- TiIrGe (F-43m): DFT (PBEsol) elastic constant C44 47.26 GPa, Drude plasma energy (mean over directions) 3.903 eV, resistivity times mean free path, ρλ (mean over directions) 8.448 10⁻¹⁶ Ω m², Poisson's ratio (Hill average) 0.387, longitudinal speed of sound in a polycrystal 4.804 km/s, transverse speed of sound in a polycrystal 2.063 km/s
- CdInGaTe4 (I-4): PET-OMat-S (machine-learned potential) elastic constant C44 17.99 GPa, Poisson's ratio (Hill average) 0.251, longitudinal speed of sound in a polycrystal 2.732 km/s, transverse speed of sound in a polycrystal 1.575 km/s, elastic Debye temperature 158.7 K
- Gd5AsSb4 (I4/mmm): MACE-MPA-0 (machine-learned potential) elastic constant C44 21.96 GPa, Poisson's ratio (Hill average) 0.255, longitudinal speed of sound in a polycrystal 3.716 km/s, transverse speed of sound in a polycrystal 2.130 km/s, elastic Debye temperature 227.2 K
- Sr2CrO2Cl2 (I4/mmm): SevenNet-l3i5 (machine-learned potential) (remark: not the ground state) elastic constant C44 19.62 GPa, Poisson's ratio (Hill average) 0.285, longitudinal speed of sound in a polycrystal 5.026 km/s, transverse speed of sound in a polycrystal 2.756 km/s, elastic Debye temperature 342.7 K
- MgCd4S2Te3 (R3m): DFT (PBEsol) elastic constant C44 12.31 GPa, Poisson's ratio (Hill average) 0.357, longitudinal speed of sound in a polycrystal 3.554 km/s, transverse speed of sound in a polycrystal 1.675 km/s, elastic Debye temperature 180.8 K
- Ir3PtGa4 (P4/mmm): PET-OMat-S (machine-learned potential) elastic constant C44 39.86 GPa, Poisson's ratio (Hill average) 0.383, longitudinal speed of sound in a polycrystal 4.190 km/s, transverse speed of sound in a polycrystal 1.822 km/s, elastic Debye temperature 250.8 K
- Sc2SnO (R-3m): SevenNet-0 (machine-learned potential) elastic constant C44 48.81 GPa, Poisson's ratio (Hill average) 0.359, longitudinal speed of sound in a polycrystal 5.747 km/s, transverse speed of sound in a polycrystal 2.698 km/s, elastic Debye temperature 351.6 K
- BaAuZnGa2 (I-4m2): PET-MAD-S 1.6 (machine-learned potential) elastic constant C44 33.46 GPa, Poisson's ratio (Hill average) 0.302, longitudinal speed of sound in a polycrystal 3.374 km/s, transverse speed of sound in a polycrystal 1.795 km/s, elastic Debye temperature 212.2 K
- InAl4Sb3As2 (I-4m2): PET-OMAD-S (machine-learned potential) elastic constant C44 37.33 GPa, Poisson's ratio (Hill average) 0.273, Vickers hardness (empirical estimate) 4.354 GPa, longitudinal speed of sound in a polycrystal 4.564 km/s, transverse speed of sound in a polycrystal 2.550 km/s, elastic Debye temperature 279.6 K
- ZrRuN (P4/nmm): MACE-MPA-0 (machine-learned potential) elastic constant C44 94.01 GPa, Poisson's ratio (Hill average) 0.330, longitudinal speed of sound in a polycrystal 6.473 km/s, transverse speed of sound in a polycrystal 3.260 km/s, elastic Debye temperature 461.2 K
- CaPd2P4 (I4/mmm): DFT (PBEsol) elastic constant C44 9.78 GPa, Poisson's ratio (Hill average) 0.388
- BaIn2P2 (R-3m): PET-OMat-S+D3(BJ) (machine-learned potential) elastic constant C44 32.47 GPa, Poisson's ratio (Hill average) 0.249, longitudinal speed of sound in a polycrystal 4.266 km/s, transverse speed of sound in a polycrystal 2.467 km/s, elastic Debye temperature 269.5 K
- Mg3CdO4 (P-43m): DFT (PBEsol) elastic constant C44 61.21 GPa, Poisson's ratio (Hill average) 0.355, longitudinal speed of sound in a polycrystal 6.399 km/s, transverse speed of sound in a polycrystal 3.035 km/s, elastic Debye temperature 433.4 K
- In3AlAs3Sb (R3m): PET-MAD-S 1.6 (machine-learned potential) elastic constant C44 22.53 GPa, Poisson's ratio (Hill average) 0.303, Vickers hardness (empirical estimate) 3.710 GPa, longitudinal speed of sound in a polycrystal 4.080 km/s, transverse speed of sound in a polycrystal 2.168 km/s, elastic Debye temperature 236.1 K
- Y3Sc3AuSi2 (P-62m): PET-MAD-S 1.6 (machine-learned potential) elastic constant C44 53.91 GPa, Poisson's ratio (Hill average) 0.306, longitudinal speed of sound in a polycrystal 4.893 km/s, transverse speed of sound in a polycrystal 2.586 km/s, elastic Debye temperature 302.1 K
- La5YAu4Hg2 (I4mm): PET-OMat-S (machine-learned potential) elastic constant C44 15.95 GPa, Poisson's ratio (Hill average) 0.360, longitudinal speed of sound in a polycrystal 2.937 km/s, transverse speed of sound in a polycrystal 1.374 km/s, elastic Debye temperature 152.7 K